Computed values

compound  symmetry  case  theory  remark  result
MnP-type palladium monosilicide  Pnma  -  RPBE  not checked against measurements  Fermi surface area (both spin channels included) 21.8 Å⁻²; average Fermi velocity 7.68 ×10⁵ m/s; electronic density of states at the Fermi energy, N(EF) 0.280 states/(eV atom)
one K atom on a free-standing octahedral (1T) PtSe2 monolayer missing one Se atom from the upper face and a nearest Se atom from the lower face  -  -  RPBE on r²SCAN+rVV10 geometries  not checked against measurements  activation energy for penetration of the sheet from the site where it lands 2.72 eV
AlCl on Al3Sc(111) with mixed Al/Sc termination  -  slab cell with a surface area of 1.16 nm²  optB88-vdW//rev-vdW-DF2  not checked against measurements; lies above a mixture of thinner and denser layers in rev-vdW-DF2  average chemisorption or physisorption energy per adsorbate at 8.6 per nm², negative if bound -1.91 eV
perovskite CaTiO3:Zr (5 Zr_Ti per 8 f.u.)  -  one quasirandom arrangement, vanishing stress tensor, sp. gr. P1, pseudocubic directions labeled so that a ≤ b ≤ c  LDA  not checked against measurements; the cell is polar, so this may be a frozen ferroelectric's response; includes local shifts around the defects  ionic polarization P_ion (nominal charges) 5.2 μC/cm2
surface-hydroxylated m-HfO2(-111) (2.3 OH_t and 2.3 OH_br per nm²)  -  C atom (in C2H7OSi; bonded to 3 H and Si; one of 2 alike) of the adsorbed product of the step O-SiMe2(NMe2)* + H2O → O-SiMe2(OH)* + HNMe2 (earlier: SiMe2(NMe2)2 binds at O-H and loses NMe2 as HNMe2), surface coverage 0.76 nm⁻²  HSE06 ΔSCF on r²SCAN+rVV10 geometries  its lab check passed, but had no case like this; the product may have lower forms  C 1s core ionization energy (relative to the vacuum level of the surface with no adsorbate, calibrated using one experimental peak) 289.35 eV
amorphous Si3N4 with 4.3 NH2 and 4.3 NH per nm²  -  C atom (bonded to 3 H and N; C-N 1.46 Å) of intact adsorbed Hf(NMe2)4, coverage 0.86 per nm²  r²SCAN ΔSCF on r²SCAN+rVV10 geometries  its lab check passed, but had no case like this; one small patch, and a learned potential made the glass; the surface is metastable, as it has a lower form; a bond of the surface opens  C 1s core ionization energy (relative to the vacuum level of the surface with no adsorbate, calibrated using one experimental peak) 289.25 eV
underdense amorphous InGaZnO4 of density 4.75 g/cm³  -  Zn atom (with a share of the trapped electrons; neighbours O at 1.99, 2.00 and 2.04 Å; nearest metal Zn at 2.35 Å; 2.98 Å from the defect) at an O vacancy holding one H (charge -1; as H on metal; the missing O was bonded to 1 In, 2 Ga and 1 Zn; nearest metals Ga at 1.9 Å, Ga at 2.2 Å, In at 2.3 Å, Ga at 2.9 Å and Zn at 3.0 Å)  r2SCAN  not checked against measurements; a learned potential made the glass; metals trap two of the electrons, and in HSE06 such forms are almost never as stable as charge +1; without the cell's charged background, about 0.2 eV higher per unit of positive charge; with the core hole its sign may differ  Zn 1s binding energy shift in the initial-state approximation, relative to the Zn mean in the pristine film 0.34 eV; Zn 1s binding energy shift in the initial-state approximation, relative to the same atom without the defect 0.05 eV
the hcp Ru(0001) / Ti-terminated Mn5Si3-type Ti5Si3(10-10) junction  -  listed from the bottom up, matched at 17:3 surface cells, strained by up to 2.5%, each crystal's close-packed rows turned from the last one's by 13°  LAK + Landauer transport  the same calculation in r2SCAN missed its lab check on sharp joins of pure metals; an idealized interface  resistance–area product (RA) 2.77 fΩ m²; average electron reflection coefficient, incident from the bottom Ru 87.5 %; mean electron reflection probability for incidence from the upper Ti5Si3 28.6 %; G/A (Landauer) 0.2096 ×10¹⁵ S/m²
AlMe2Cl adsorbed on bare bixbyite In2O3(111)  -  coverage 0.56 per nm², reacted: split into AlCH3Cl (on O) and CH3 (on O), 1 Al-C bond opened  r²SCAN+rVV10  not checked against measurements; electrons probably enter the slab's conduction band, so it's sensitive to the cell and method; counts from the monomer, though the vapour can be largely dimers; other products may be lower  energy of reactive adsorption from the gas phase, negative for exothermic adsorption -2.93 eV
gas-phase dissociation MoCl4(OtBu)⁺ (rearranged) → MoCl4⁺ + OtBu  -  -  ωB97M-V//ωB97X-D3(BJ)  not checked against measurements  dissociation energy at 0 K 3.15 eV
dissociative attachment of a free electron to C2F5CH2OH (gas phase, products CF3CFCH2OH⁻ and F)  -  parent molecule: 2,2,3,3,3-pentafluoro-1-propanol  B2GP-PLYP-D3(BJ)//ωB97X-D3(BJ)  not checked against measurements  thermodynamic threshold (T = 0 K) 3.14 eV
splitting of surface-bound MoCl5 into adsorbed MoCl4 and one chlorine adatom on the silicon-terminated (112) face of tetragonal MoSi2 precovered with 19.4 molybdenum atoms per square nanometer  -  slab cell with a surface area of 1.24 nm²  harmonic transition-state theory on RPBE//rev-vdW-DF2  the surface itself rearranges; the layer rearranges into a lower form than its reference; an adsorbed state may be short-lived; it may split as it lands; the saddle has no imaginary mode on a rigid slab; may be too fast, as any rise to the separated fragments isn't counted; further bonds break past the saddle  base-10 logarithm of the forward reaction rate constant in s⁻¹ at 200 °C 10.4; base-10 logarithm of the forward reaction rate constant in s⁻¹ at 300 °C 10.8; base-10 logarithm of the forward reaction rate constant in s⁻¹ at 400 °C 11.1